Simulation summary

1. Ru(CH2CHCHCH2)(PhEt) adsorbed on Ru(0001), PhEt: ethylbenzene: RPBE//rev-vdW-DF2 (remark: the same calculation in rev-vdW-DF2 missed its lab check) surface binding energy of the adsorbate, Eb (negative if bound) -0.40 eV, E_f [reference phases: Ru(s), CH4(g), H2(g)] 14.22 eV
2. zincite (zinc oxide), complex of Ag at the Zn position and an interstitial H atom (Ag_Zn–H_i), charge 0, Cs symmetry, local vibrational mode: the 3rd highest of 4, a bend or wag of H across its bond to O: DFT (r2SCAN) fraction of the mode's kinetic energy localized on the defect's H atom 0.89, mode kinetic energy fraction on O at 0.98 Å from the defect's H 0.09, tilt of the defect H atom's oscillation direction away from the c-axis 88 °
3. monoclinic hafnium oxide (No. 14), complex of F at the O position and an interstitial H atom (F_O–H_i), on the O site with 3 Hf neighbours at a mean 2.08 Å, net spin 1 μB at charge +1 and 0 μB at charge 0, in a metastable form at charge +1: HISS (remark: one charge is never the lowest (negative U); the host also self-traps holes; such values missed their lab check) photon energy of vertical emission on hole capture at charge 0, if radiative 0.89 eV, optical ionization energy (vertical) for hole detrapping from charge +1 5.18 eV
4. reaction N2H4* + F* → NH2NH* + HF* on Mo(110) precovered with 10.7 F per nm², 1.12 nm² cell: r2SCAN+rVV10//rev-vdW-DF2 (remark: the same calculation in rev-vdW-DF2 missed its lab check on clean surfaces' barriers; an adsorbed state may be short-lived; the layer has a lower arrangement that the search missed; the layer rearranges into a higher form than its reference, and a lower one may exist) activation energy of the reverse reaction from the separately adsorbed products 0.77 eV